Relaxed structures from a DFT study of MoO2Cl2 adsorbed on Si-terminated Mo3Si(110) precovered with 3.7 N(CH3)2 per nm²

They can include metastable forms and reference structures, such as a clean host or a free molecule. Learned potentials proposed many of the starting structures, and made any amorphous part.

A slab (C10Cl2H30Mo49N5O2Si24), relaxed in rev-vdW-DF2 with the first 32 atoms held:
122
Lattice="11.9807 0 0 -3.9936 11.2955 0 0 0 22.5" pbc="T T F"
Si 5.99 0 6
Si 9.984 1.412 6
Si 1.997 2.824 6
Si 5.99 4.236 6
Si -1.997 5.648 6
Si 1.997 7.06 6
Si 5.99 8.472 6
Si -1.997 9.884 6
Mo 0.499 0.706 6.865
Mo 3.494 0.706 6.865
Mo -0.499 3.53 6.865
Mo 8.486 3.53 6.865
Mo 4.493 6.354 6.865
Mo 7.488 6.354 6.865
Mo 0.499 9.178 6.865
Mo 3.494 9.178 6.865
Mo 7.987 0.706 7.729
Mo 5.99 2.118 7.729
Mo 3.994 3.53 7.729
Mo 1.997 4.942 7.729
Mo 0 6.354 7.729
Mo -1.997 7.766 7.729
Mo 7.987 9.178 7.729
Mo 5.99 10.589 7.729
Mo 1.498 2.118 8.594
Mo 10.483 2.118 8.594
Mo 6.489 4.942 8.594
Mo 9.485 4.942 8.594
Mo 2.496 7.766 8.594
Mo 5.491 7.766 8.594
Mo -1.498 10.589 8.594
Mo 1.498 10.589 8.594
Si 11.973 0 9.444
Si 4 1.448 9.431
Si -0.003 4.238 9.421
Si 7.988 7.053 9.432
Si -0.002 8.465 9.439
Si 3.993 9.899 9.408
Si 7.983 2.846 9.452
Si 4.009 5.65 9.479
Mo 9.421 0.644 10.333
Mo 6.534 0.815 10.298
Mo 2.524 3.6 10.32
Mo 1.452 6.282 10.342
Mo -1.443 6.421 10.331
Mo -2.547 9.116 10.319
Mo 6.542 9.254 10.312
Mo 5.448 3.496 10.455
Mo 1.972 0.701 11.14
Mo -0.012 2.107 11.136
Mo 9.985 3.522 11.148
Mo 3.988 7.813 11.11
Mo 1.984 9.236 11.101
Mo -0.011 10.632 11.108
Mo 8.012 4.95 11.167
Mo 6.026 6.384 11.154
Mo 8.456 7.661 12.022
Mo 4.364 10.497 12.019
Mo 4.343 1.984 12.088
Mo 7.629 2.206 12.146
Mo 0.384 4.744 12.069
Mo 3.557 5.12 12.12
Mo -0.431 7.947 12.08
Mo 7.556 10.662 12.134
Si 6.035 0.11 12.648
Si 9.966 1.359 12.733
Si 1.889 7.188 12.654
Si 6.068 8.575 12.683
Si -2.026 9.865 12.746
Si 1.966 2.834 12.753
Si -1.882 5.724 12.782
Si 6.172 4.233 12.877
O 4.87 4.821 13.799
O 2.752 6.255 13.781
Mo 4.711 6.879 13.793
N 10.715 0.363 14.109
N 7.035 3.188 14.149
N -0.641 5.102 14.105
H 2.761 0.373 14.244
H 10.71 3.091 14.248
N -1.213 9.052 14.198
N 2.886 2.469 14.287
H 8.784 4.349 14.308
H 0.58 10.181 14.332
H 0.545 1.392 14.354
H 4.833 10.709 14.433
H 5.267 2.137 14.599
H 0.027 7.041 14.607
H 8.968 7.971 14.633
C 8.138 3.734 14.942
C -0.792 3.858 14.863
H 2.73 4.503 14.914
C -0.154 0.798 14.95
C 2.949 1.177 14.963
C -0.073 9.572 14.97
C 5.764 10.953 14.972
C 6.189 2.451 15.095
C -0.059 6.053 15.065
H 0.206 3.508 15.159
C -2.2 8.502 15.151
Cl 3.692 8.513 15.24
C 2.907 3.512 15.331
Cl 6.573 6.79 15.319
H 6.189 10.006 15.343
H -3.628 11.205 15.342
H 3.943 1.031 15.413
H 8.718 2.897 15.362
H 0.948 5.723 15.362
H 0.534 8.744 15.372
H 6.718 1.549 15.452
H -2.653 9.318 15.745
H 9.474 0.296 15.831
H 2.215 1.118 15.786
H 11.471 1.393 15.813
H -1.385 4.024 15.781
H 7.754 4.365 15.762
H -0.419 10.173 15.828
H 3.869 3.519 15.862
H -1.723 7.805 15.852
H 5.945 3.092 15.96
H -0.69 6.106 15.97
H 2.117 3.284 16.073

A slab (C10Cl2H30Mo49N5O2Si24), relaxed in rev-vdW-DF2 with the first 32 atoms held:
122
Lattice="11.9807 0 0 -3.9936 11.2955 0 0 0 22.5" pbc="T T F"
Si 5.99 0 6
Si 9.984 1.412 6
Si 1.997 2.824 6
Si 5.99 4.236 6
Si -1.997 5.648 6
Si 1.997 7.06 6
Si 5.99 8.472 6
Si -1.997 9.884 6
Mo 0.499 0.706 6.865
Mo 3.494 0.706 6.865
Mo -0.499 3.53 6.865
Mo 8.486 3.53 6.865
Mo 4.493 6.354 6.865
Mo 7.488 6.354 6.865
Mo 0.499 9.178 6.865
Mo 3.494 9.178 6.865
Mo 7.987 0.706 7.729
Mo 5.99 2.118 7.729
Mo 3.994 3.53 7.729
Mo 1.997 4.942 7.729
Mo 0 6.354 7.729
Mo -1.997 7.766 7.729
Mo 7.987 9.178 7.729
Mo 5.99 10.589 7.729
Mo 1.498 2.118 8.594
Mo 10.483 2.118 8.594
Mo 6.489 4.942 8.594
Mo 9.485 4.942 8.594
Mo 2.496 7.766 8.594
Mo 5.491 7.766 8.594
Mo -1.498 10.589 8.594
Mo 1.498 10.589 8.594
Si 0.005 0.008 9.407
Si 4.008 1.429 9.432
Si 7.995 2.839 9.436
Si 0.016 4.255 9.444
Si 8.015 7.079 9.436
Si 0.025 8.477 9.448
Si 3.99 9.883 9.405
Si 3.994 5.67 9.482
Mo 6.578 0.773 10.283
Mo 2.526 3.61 10.317
Mo -1.423 6.433 10.3
Mo 6.548 9.259 10.275
Mo 9.409 0.632 10.353
Mo 5.451 3.506 10.421
Mo -2.507 9.105 10.351
Mo 1.471 6.314 10.46
Mo 1.988 0.69 11.129
Mo -0.027 2.082 11.127
Mo 8.02 4.977 11.109
Mo 6.044 6.398 11.11
Mo 2.028 9.24 11.132
Mo -0.014 10.598 11.136
Mo 9.995 3.538 11.151
Mo 4.023 7.849 11.151
Mo 4.345 1.974 11.989
Mo 7.61 10.66 11.969
Mo 7.551 2.247 12.078
Mo 0.392 4.757 12.102
Mo 3.602 5.092 12.095
Mo 8.477 7.697 12.127
Mo -0.454 7.955 12.108
Mo 4.464 10.529 12.232
Si 6.03 0.14 12.645
Si 6.103 8.607 12.636
Si 9.89 1.369 12.722
Si 1.968 2.79 12.723
Si -1.902 5.765 12.658
Si 6.232 4.284 12.855
Si 1.913 7.317 12.87
Si -2.003 9.895 12.894
Mo 4.819 6.87 13.723
O 4.944 4.872 13.803
O 2.839 6.223 13.76
N 9.459 0.191 14.138
N 0.685 7.834 14.146
H -0.733 2.799 14.168
N 7.035 3.28 14.196
N 1.251 3.539 14.228
H 1.112 9.918 14.242
H 7.522 10.805 14.217
H 8.873 4.334 14.262
H 2.969 0.886 14.393
Cl 7.21 6.94 14.646
N -1.961 10.313 14.616
H 7.632 1.04 14.724
H 5.166 2.372 14.665
H 0.259 5.821 14.661
C 6.612 10.886 14.848
C 0.036 3.063 14.902
C 8.189 3.812 14.942
H 3.206 4.128 14.862
C 0.934 9.071 14.914
C 0.296 6.81 15.133
C 2.573 0.23 15.182
C 8.445 0.472 15.172
C 6.04 2.802 15.181
H -2.827 8.48 15.19
H 6.362 9.884 15.229
C 2.227 3.893 15.285
H 8.742 2.991 15.424
H 0.251 2.185 15.541
H -0.363 3.863 15.55
H -0.706 7.038 15.534
H 0.053 9.296 15.524
Cl 4.264 8.181 15.622
H 1.808 8.938 15.57
C -2.486 9.422 15.634
H 4.059 10.814 15.559
H 10.887 0.241 15.698
H 1.799 0.785 15.75
H 7.859 4.523 15.718
H 6.466 2.027 15.837
H 5.703 3.64 15.813
H 3.399 0.016 15.892
H 1.876 4.758 15.866
H 8.893 1.029 16.015
H 2.331 3.034 15.973
H 1.025 6.794 15.962
H -3.342 9.877 16.171
H -1.721 9.195 16.403

A slab (C10Cl2H30Mo49N5O2Si24), relaxed in rev-vdW-DF2 with the first 32 atoms held:
122
Lattice="11.9807 0 0 -3.9936 11.2955 0 0 0 22.5" pbc="T T F"
Si 5.99 0 6
Si 9.984 1.412 6
Si 1.997 2.824 6
Si 5.99 4.236 6
Si -1.997 5.648 6
Si 1.997 7.06 6
Si 5.99 8.472 6
Si -1.997 9.884 6
Mo 0.499 0.706 6.865
Mo 3.494 0.706 6.865
Mo -0.499 3.53 6.865
Mo 8.486 3.53 6.865
Mo 4.493 6.354 6.865
Mo 7.488 6.354 6.865
Mo 0.499 9.178 6.865
Mo 3.494 9.178 6.865
Mo 7.987 0.706 7.729
Mo 5.99 2.118 7.729
Mo 3.994 3.53 7.729
Mo 1.997 4.942 7.729
Mo 0 6.354 7.729
Mo -1.997 7.766 7.729
Mo 7.987 9.178 7.729
Mo 5.99 10.589 7.729
Mo 1.498 2.118 8.594
Mo 10.483 2.118 8.594
Mo 6.489 4.942 8.594
Mo 9.485 4.942 8.594
Mo 2.496 7.766 8.594
Mo 5.491 7.766 8.594
Mo -1.498 10.589 8.594
Mo 1.498 10.589 8.594
Si 3.998 1.445 9.413
Si 7.981 2.841 9.428
Si 0.011 4.278 9.431
Si 7.983 7.048 9.434
Si 3.996 9.871 9.429
Si -3.991 11.288 9.436
Si 3.996 5.662 9.454
Si 0.015 8.469 9.483
Mo 9.451 0.635 10.302
Mo 6.544 0.783 10.288
Mo 2.554 3.63 10.304
Mo -1.477 6.43 10.336
Mo -2.537 9.108 10.332
Mo 6.55 9.233 10.326
Mo 5.421 3.453 10.37
Mo 1.442 6.324 10.46
Mo 1.991 0.765 11.096
Mo -0.001 2.169 11.098
Mo 9.971 3.539 11.13
Mo 0.005 10.643 11.076
Mo 7.952 4.913 11.167
Mo 5.987 6.334 11.161
Mo 4.018 7.769 11.159
Mo 2.033 9.216 11.165
Mo 7.593 2.157 12.022
Mo 4.491 10.469 11.998
Mo 4.316 1.938 12.133
Mo 0.338 4.815 12.097
Mo 3.638 5.039 12.139
Mo 8.38 7.587 12.076
Mo -0.446 7.965 12.135
Mo 7.563 10.763 12.061
Si -2.111 10.014 12.643
Si 6.173 0.13 12.678
Si 9.993 1.399 12.709
Si 2.026 2.955 12.651
Si 5.941 4.146 12.816
Si 9.927 5.662 12.761
Si 6.121 8.555 12.788
Si 2.16 7.059 12.868
Mo 0.784 9.753 13.718
O 0.871 7.675 13.793
O -1.182 9.25 13.837
N 7.356 7.949 14.115
N 10.747 0.606 14.195
H 8.424 3.763 14.247
N 3.025 6.071 14.163
H 0.565 1.724 14.332
H 10.717 3.216 14.259
N -1.16 5.311 14.302
H 6.636 5.97 14.278
H 4.712 7.33 14.315
Cl 3.967 0.737 14.531
N 6.345 3.666 14.477
H 1.26 5.002 14.608
H 8.035 9.886 14.605
H 4.922 10.871 14.612
C 7.173 6.709 14.872
H -1.278 7.356 14.89
C -0.094 1.12 14.97
C 7.681 3.522 15.019
C -1.117 4.023 14.984
C 4.059 6.738 14.966
C 9.752 0.06 15.139
H 4.343 3.525 15.102
C 2.151 5.379 15.121
H 8.161 6.302 15.133
C 7.946 8.9 15.068
C -1.134 6.367 15.329
H 0.504 0.288 15.377
H 7.853 2.49 15.377
H 8.951 8.564 15.364
C 5.354 3.464 15.52
H -0.14 3.889 15.475
H 4.654 5.984 15.494
Cl 2.334 9.755 15.522
H 2.674 4.524 15.58
H 3.597 7.42 15.699
H 9.334 0.871 15.763
H -0.438 1.725 15.825
H 10.092 3.957 15.774
H 6.621 6.901 15.81
H 6.216 10.617 15.809
H 7.83 4.199 15.886
H 1.848 6.078 15.92
H -0.18 6.362 15.874
H 5.474 2.472 15.986
H 7.319 8.961 15.975
H -1.94 6.173 16.062
H 5.474 4.228 16.316

A slab (C10Cl2H30Mo49N5O2Si24), relaxed in rev-vdW-DF2 with the first 32 atoms held:
122
Lattice="11.9807 0 0 -3.9936 11.2955 0 0 0 22.5" pbc="T T F"
Si 5.99 0 6
Si 9.984 1.412 6
Si 1.997 2.824 6
Si 5.99 4.236 6
Si -1.997 5.648 6
Si 1.997 7.06 6
Si 5.99 8.472 6
Si -1.997 9.884 6
Mo 0.499 0.706 6.865
Mo 3.494 0.706 6.865
Mo -0.499 3.53 6.865
Mo 8.486 3.53 6.865
Mo 4.493 6.354 6.865
Mo 7.488 6.354 6.865
Mo 0.499 9.178 6.865
Mo 3.494 9.178 6.865
Mo 7.987 0.706 7.729
Mo 5.99 2.118 7.729
Mo 3.994 3.53 7.729
Mo 1.997 4.942 7.729
Mo 0 6.354 7.729
Mo -1.997 7.766 7.729
Mo 7.987 9.178 7.729
Mo 5.99 10.589 7.729
Mo 1.498 2.118 8.594
Mo 10.483 2.118 8.594
Mo 6.489 4.942 8.594
Mo 9.485 4.942 8.594
Mo 2.496 7.766 8.594
Mo 5.491 7.766 8.594
Mo -1.498 10.589 8.594
Mo 1.498 10.589 8.594
Si -0.005 0.022 9.427
Si 4.013 1.446 9.424
Si 7.991 2.838 9.445
Si -0.005 4.228 9.428
Si 7.987 7.05 9.429
Si 0.01 8.469 9.443
Si 3.994 9.897 9.404
Si 4.002 5.651 9.495
Mo 6.582 0.784 10.301
Mo 2.5 3.598 10.328
Mo 1.46 6.293 10.343
Mo -1.438 6.408 10.319
Mo -2.527 9.107 10.297
Mo 6.534 9.261 10.285
Mo 9.408 0.615 10.375
Mo 5.432 3.506 10.436
Mo 1.996 0.725 11.138
Mo 9.976 3.52 11.144
Mo 4.004 7.848 11.115
Mo 2.022 9.262 11.122
Mo 0.006 10.639 11.094
Mo -0.015 2.093 11.182
Mo 8.003 4.952 11.155
Mo 6.018 6.386 11.169
Mo 4.35 1.983 12.029
Mo 8.491 7.66 11.995
Mo 7.632 10.618 12.006
Mo 7.573 2.252 12.107
Mo 0.372 4.758 12.055
Mo -0.434 7.925 12.057
Mo 3.504 5.1 12.154
Mo 4.452 10.487 12.322
Si 6.04 0.13 12.647
Si 9.936 1.366 12.713
Si 1.867 7.203 12.653
Si 6.168 8.556 12.655
Si -1.962 9.879 12.709
Si 1.966 2.867 12.839
Si 6.078 4.268 12.849
Si -1.892 5.721 12.778
Mo 4.697 6.943 13.726
O 4.82 4.897 13.829
O 2.744 6.362 13.829
N -0.717 5.046 14.109
N 9.607 0.305 14.191
N 6.87 3.264 14.177
N -1.239 9.167 14.224
H 7.607 10.736 14.204
H 10.352 3.143 14.253
H 0.537 10.317 14.294
H 8.529 4.554 14.396
H 1.758 0.468 14.466
H 5.011 2.263 14.519
N 2.299 2.498 14.55
H -0.031 6.98 14.624
H 8.959 8.076 14.667
Cl 3.754 9.013 14.727
H 7.892 1.333 14.789
C -0.97 3.793 14.839
C 6.734 10.924 14.869
H -0.024 3.262 15.012
C 7.829 3.993 15.026
C -0.101 9.727 14.963
C 5.875 2.658 15.084
H 2.861 4.47 15.078
C -0.139 5.99 15.083
C 1.925 1.262 15.204
C -2.215 8.621 15.182
C 8.709 0.782 15.253
H 6.417 9.954 15.283
H 0.857 5.649 15.401
H 0.514 8.919 15.394
C 2.585 3.523 15.547
Cl 6.348 7.035 15.47
H 11.107 0.271 15.685
H 6.305 1.821 15.658
H 8.385 3.292 15.662
H 7.299 4.713 15.669
H 1 1.388 15.804
H 5.509 3.421 15.787
H 10.531 4.004 15.811
H -2.673 9.436 15.774
H -0.444 10.37 15.792
H 4.313 11.222 15.814
H 2.72 0.949 15.905
H -1.726 7.932 15.885
H 9.264 1.43 15.957
H -0.791 6.06 15.972
H 3.41 3.194 16.203
H 1.707 3.686 16.204

A slab (C10Cl2H30Mo49N5O2Si24, net moment 0.4 μB), relaxed in rev-vdW-DF2 with the first 32 atoms held:
122
Lattice="11.9807 0 0 -3.9936 11.2955 0 0 0 30" pbc="T T F"
Si 5.99 0 6
Si 9.984 1.412 6
Si 1.997 2.824 6
Si 5.99 4.236 6
Si -1.997 5.648 6
Si 1.997 7.06 6
Si 5.99 8.472 6
Si -1.997 9.884 6
Mo 0.499 0.706 6.865
Mo 3.494 0.706 6.865
Mo -0.499 3.53 6.865
Mo 8.486 3.53 6.865
Mo 4.493 6.354 6.865
Mo 7.488 6.354 6.865
Mo 0.499 9.178 6.865
Mo 3.494 9.178 6.865
Mo 7.987 0.706 7.729
Mo 5.99 2.118 7.729
Mo 3.994 3.53 7.729
Mo 1.997 4.942 7.729
Mo 0 6.354 7.729
Mo -1.997 7.766 7.729
Mo 7.987 9.178 7.729
Mo 5.99 10.589 7.729
Mo 1.498 2.118 8.594
Mo 10.483 2.118 8.594
Mo 6.489 4.942 8.594
Mo 9.485 4.942 8.594
Mo 2.496 7.766 8.594
Mo 5.491 7.766 8.594
Mo -1.498 10.589 8.594
Mo 1.498 10.589 8.594
Si 11.968 0.002 9.437
Si 3.986 1.418 9.418
Si 7.982 2.826 9.444
Si -0.006 4.248 9.441
Si 7.984 7.048 9.446
Si -0.001 8.469 9.426
Si 3.99 9.878 9.436
Si 4.004 5.655 9.451
Mo 9.422 0.637 10.342
Mo 6.543 0.781 10.304
Mo 5.434 3.46 10.344
Mo 2.54 3.643 10.307
Mo 1.462 6.277 10.335
Mo -1.458 6.431 10.343
Mo -2.578 9.117 10.3
Mo 6.553 9.239 10.34
Mo 1.98 0.724 11.126
Mo -0.011 2.143 11.121
Mo 4.005 7.765 11.147
Mo -0.007 10.587 11.121
Mo 9.954 3.517 11.15
Mo 7.965 4.928 11.164
Mo 5.992 6.359 11.158
Mo 1.998 9.158 11.16
Mo 4.363 1.984 12.007
Mo -0.419 7.926 12.019
Mo 4.408 10.458 12.03
Mo 7.532 2.187 12.146
Mo 0.382 4.855 12.094
Mo 8.428 7.642 12.126
Mo 7.555 10.749 12.083
Mo 3.622 5.092 12.163
Si 2.044 2.937 12.648
Si 6.031 0.049 12.664
Si 9.964 5.685 12.728
Si -2.051 9.834 12.651
Si 9.946 1.405 12.751
Si 5.935 4.17 12.76
Si 1.919 6.97 12.765
Si 6.096 8.555 12.78
N 6.678 3.156 14.145
N 7.28 7.933 14.131
N 10.732 0.583 14.208
N -0.915 5.349 14.162
N 2.896 6.24 14.173
H 0.512 1.757 14.333
H 6.513 5.965 14.26
H 4.207 7.911 14.254
H 10.614 3.31 14.383
H 8.46 4.233 14.371
H 4.801 2.184 14.484
H -0.495 7.426 14.488
H 4.956 10.787 14.64
H 1.575 4.678 14.731
H 8.002 9.847 14.666
C 7.054 6.691 14.878
C 3.725 7.195 14.929
C -0.122 1.136 14.979
C 5.721 2.467 15.026
C 7.782 3.63 14.983
C -1.072 4.161 15.007
C -0.725 6.508 15.057
C 7.881 8.856 15.108
C 9.752 0.033 15.166
C 2.362 5.297 15.172
H 8.025 6.274 15.179
H 0.499 0.319 15.384
H 6.169 1.544 15.43
H 8.336 2.763 15.381
H 8.876 8.483 15.403
H -0.12 3.933 15.51
H 3.175 4.632 15.509
H 4.488 6.65 15.502
H -1.641 6.69 15.646
H 3.096 7.759 15.643
H 9.293 0.849 15.755
H -0.481 1.735 15.833
H 7.423 4.226 15.84
H 10.153 4.324 15.794
H 0.099 6.324 15.758
H 6.483 6.887 15.802
H 5.432 3.13 15.862
H 6.244 10.641 15.87
H 7.256 8.909 16.017
H 1.976 5.833 16.056
O 8.779 5.637 17.621
Cl -0.688 7.48 18.647
Cl -0.666 3.842 18.669
Mo 9.934 5.655 18.887
O 9.179 5.66 20.406

A slab (C10H30Mo48N5Si24), relaxed in rev-vdW-DF2 with the first 32 atoms held:
117
Lattice="11.9807 0 0 -3.9936 11.2955 0 0 0 22.5" pbc="T T F"
Si 5.99 0 6
Si 9.984 1.412 6
Si 1.997 2.824 6
Si 5.99 4.236 6
Si -1.997 5.648 6
Si 1.997 7.06 6
Si 5.99 8.472 6
Si -1.997 9.884 6
Mo 0.499 0.706 6.865
Mo 3.494 0.706 6.865
Mo -0.499 3.53 6.865
Mo 8.486 3.53 6.865
Mo 4.493 6.354 6.865
Mo 7.488 6.354 6.865
Mo 0.499 9.178 6.865
Mo 3.494 9.178 6.865
Mo 7.987 0.706 7.729
Mo 5.99 2.118 7.729
Mo 3.994 3.53 7.729
Mo 1.997 4.942 7.729
Mo 0 6.354 7.729
Mo -1.997 7.766 7.729
Mo 7.987 9.178 7.729
Mo 5.99 10.589 7.729
Mo 1.498 2.118 8.594
Mo 10.483 2.118 8.594
Mo 6.489 4.942 8.594
Mo 9.485 4.942 8.594
Mo 2.496 7.766 8.594
Mo 5.491 7.766 8.594
Mo -1.498 10.589 8.594
Mo 1.498 10.589 8.594
Si 3.981 1.416 9.432
Si -0.008 4.225 9.446
Si 3.99 5.646 9.431
Si 7.986 7.056 9.439
Si -0.014 8.473 9.434
Si 3.988 9.883 9.415
Si 0.002 0.009 9.457
Si 8.002 2.831 9.45
Mo 9.432 0.635 10.341
Mo 6.549 0.802 10.294
Mo 5.458 3.459 10.32
Mo 2.528 3.603 10.343
Mo 1.418 6.288 10.301
Mo -1.436 6.418 10.342
Mo -2.561 9.116 10.346
Mo 6.544 9.254 10.306
Mo 3.985 7.756 11.123
Mo 1.977 9.185 11.122
Mo -0.014 10.61 11.114
Mo 1.973 0.714 11.183
Mo -0.006 2.12 11.183
Mo 9.986 3.534 11.161
Mo 7.998 4.94 11.152
Mo 5.992 6.334 11.16
Mo 4.419 2.04 12.005
Mo 3.552 5.056 12.034
Mo 8.405 7.643 12.036
Mo 4.364 10.447 11.997
Mo 0.446 4.821 12.122
Mo -0.429 7.928 12.072
Mo 7.586 2.246 12.152
Mo 7.522 10.661 12.153
Si 6.039 0.094 12.63
Si 9.912 1.352 12.75
Si 1.946 7.003 12.654
Si 6.029 8.518 12.665
Si 2.025 2.879 12.832
Si 5.91 4.17 12.761
Si -1.909 5.73 12.771
Si -2.039 9.886 12.76
N -0.724 5.128 14.131
N 10.608 0.328 14.151
N 6.83 3.345 14.156
N -1.259 9.125 14.246
H 10.514 3.156 14.262
H 8.397 4.758 14.302
H 0.48 10.328 14.332
H 0.402 1.401 14.412
H 4.734 10.641 14.443
N 2.574 2.656 14.53
H 2.51 0.57 14.608
H 5.221 2.045 14.598
H -0.094 7.079 14.642
H 8.998 7.958 14.699
H 2.776 4.74 14.798
C -0.934 3.887 14.88
C 11.691 0.8 15.008
C 7.773 4.138 14.955
C -0.129 9.695 14.99
C 5.639 10.935 15.006
C 6.082 2.506 15.101
C -0.182 6.09 15.101
H 0.042 3.471 15.168
C -2.23 8.579 15.21
C 2.688 1.422 15.275
C 2.803 3.809 15.385
H 0.819 5.771 15.43
H 0.516 8.89 15.384
H 6.08 10.016 15.429
H -3.747 11.23 15.427
H 6.729 1.696 15.48
H 8.412 3.461 15.543
H 3.695 1.319 15.719
H 7.227 4.801 15.654
H -2.758 9.397 15.736
H 9.31 0.308 15.828
H 10.465 4.077 15.801
H -0.477 10.295 15.85
H 11.307 1.404 15.854
H 3.783 3.745 15.886
H 5.73 3.108 15.958
H -0.838 6.14 15.989
H -1.722 7.968 15.969
H 1.968 1.381 16.117
H 2.032 3.873 16.181
